Calculations on Cu₃BaAs₂ (space group C2/m) with Meep, on r2SCAN yield a wire-grid extinction ratio at 365 nm of 24.0 dB and a wire-grid transmittance at 365 nm of 66 %.